crystal & space group & case & functional & remark & result \\
\hline
W (110), bare & - & reaction [C2H3O2]* + MoO2Cl2 → Cl* + [C2H3O2]MoO2Cl* at a full inhibitor layer of acetic acid (bound by AcOH → C2H3O2* + ½ H2; 7.4 per nm²), A = 1.48 nm² per cell & r2SCAN+rVV10 & an unconfirmed saddle & net Bader charge of the reacting W atom at the TS 0.39 e; net Bader charge of the reacting O atom at the TS -1.20 e; net Bader charge of the reacting Mo atom at the TS 2.48 e; net Bader charge of the reacting Cl atom at the TS -0.65 e \\
Rb$_{2}$Hg$_{7}$ & P-3m1, No. 164 & r2SCAN-relaxed structure & LAK + Boltzmann transport with a constant relaxation time & the same calculation in r2SCAN missed its lab check on Hall coefficients for a constant mean free path & normal Hall coefficient at 295 K (low field along a, negative for n-type conduction) -5.47 ×10⁻¹⁰ m³/C; weak-field ordinary Hall constant at 295 K for a c-axis field (positive if hole-like) 6.83 ×10⁻¹⁰ m³/C; ordinary ⟨R$_{H}$⟩ (295 K, B → 0, orientation average) -1.37 ×10⁻¹⁰ m³/C \\
B substitution for Si at the Σ11 (113)[1-10] symmetric tilt GB in fluorite CoSi$_{2}$ & - & solute on the roomiest Si site, 0.94 nm² of boundary per solute atom & DFT-r2SCAN & not checked against measurements & energy change on moving the solute from a substitutional site in bulk CoSi$_{2}$ to the segregation site -0.10 eV \\
cleavage of the RuCl2–H bond in gas-phase RuHCl2 & - & - & PBE0-D3(BJ)//ωB97X-D3(BJ) & not checked against measurements & bond cleavage energy at 0 K 2.24 eV \\